Compound & Symmetry & Case & Theory & a [angstrom] & b [angstrom] & Lattice parameter c [angstrom] & ⟨d$_{NN}$⟩ (dopant site, 6-fold coordination) [angstrom] & Change in average atomic volume [%] \\
\hline
Sc$_{6}$Se$_{5}$Sn & C2/m, no. 12 & In$_{\mathrm{Sc}}$ (site 1 of 2), 1 in 24 & DFT (r2SCAN) & 6.813 & 11.82 & 6.819 & 2.907 & 1.526 \\